DFT results

ordered AgGa<sub>1.5</sub>Al<sub>1.5</sub> [#155] | PET-OMAD-S (machine-learned potential) | volume: 16.9 Å³/atom
GaAl<sub>2</sub>BN<sub>4</sub> [#82], under 4 GPa pressure | HSE06+BSE | refractive index at 589 nm with excitons: 2.275
Ga<sub>7</sub>N<sub>2</sub>P<sub>4</sub>As [#160] | DFT-PBEsol | formation energy: -0.23 eV/atom
TaPd [#123] | DFT-r2SCAN (remark: without LO-TO splitting) | highest zone-center phonon: 180 cm-1
Na<sub>2</sub>InGaSe<sub>4</sub> [#82] | r2SCAN+D3(BJ)-ATM | static dielectric constant: 8.3
ordered PbGe<sub>0.5</sub>Sn<sub>0.5</sub> [#25] | DFT-PBEsol | density of states within about 0.2 eV of the Fermi level: 0.249 states/eV per atom | shear modulus (Hill average): 13.76 GPa | Young's modulus (Hill average): 36.82 GPa | Poisson's ratio (Hill average): 0.338 | longitudinal speed of sound in a polycrystal: 2.789 km/s | transverse speed of sound in a polycrystal: 1.379 km/s
ordered WSe<sub>1.5</sub>Te<sub>0.5</sub> [#156], (0001) biaxial strain, ε = -3% | r2SCAN+rVV10 (remark: without LO-TO splitting) | highest zone-center phonon: 312 cm-1
YCu<sub>3</sub>P<sub>2</sub> [#164] | DFT-HSE06 | density of states within about 0.2 eV of the Fermi level: 0.028 states/eV per atom | shear modulus (Hill average): 38.70 GPa | Young's modulus (Hill average): 104.3 GPa | elastic constant C11: 221.9 GPa | elastic constant C12: 82.44 GPa | elastic constant C13: 64.97 GPa
Ni2CuGa3 [P-3m1] | PET-OMat-S (machine-learned potential) | lowest optical phonon at the zone centre (negative if imaginary): 78.34 cm⁻¹
Li<sub>3</sub>BiS<sub>4</sub> [#121] | DFT-HSE06 | bulk modulus: 30 GPa
CaPd<sub>2</sub>PAs [#107] | DFT-PBEsol | bulk modulus: 112 GPa
VIrO<sub>4</sub> [#65] | CHGNet 0.3.0 (machine-learned potential) | lowest optical phonon at the zone centre (negative if imaginary): 56.38 cm⁻¹
FeAuNi [#107] | DFT-PBEsol (remark: without LO-TO splitting) | highest zone-center phonon: 256 cm-1
TiAl3-type VPd<sub>3</sub>, (001) biaxial strain, ε = +2% | DFT-PBEsol | lowest optical phonon at the zone centre (negative if imaginary): 139.2 cm⁻¹
CuGaGe2O6 [R3] | DFT-PBEsol (remark: without LO-TO splitting) | highest zone-center phonon: 654 cm-1
CrTiWN<sub>3</sub> [#156] | DFT-PBEsol | density of states within about 0.2 eV of the Fermi level: 0.429 states/eV per atom | shear modulus (Hill average): 220.8 GPa | Young's modulus (Hill average): 545.6 GPa | elastic constant C11: 646.6 GPa | elastic constant C12: 180.0 GPa | elastic constant C13: 170.3 GPa